orthorhombic Ba (elemental barium) [Cmcm], after r2SCAN structural relaxation, unit cell with a < c < b by DFT (PBEsol) (remark: the structure isn't fully relaxed; the lattice has imaginary phonons at 295 K in one or more functionals) → mean Fermi velocity 2.83 ×10⁵ m/s
LaRhZn [Pnma], r2SCAN structure, axes b < a < c by DFT (PBEsol) → mean Fermi velocity 3.56 ×10⁵ m/s
monoclinic cobalt monogermanide, r2SCAN-relaxed structure, b < c < a by DFT (r2SCAN) → mean Fermi velocity 4.81 ×10⁵ m/s
tetragonal Ta2OsB2 [P4/mnc], cell and coordinates from the r²SCAN meta-GGA by LAK → mean Fermi velocity 3.91 ×10⁵ m/s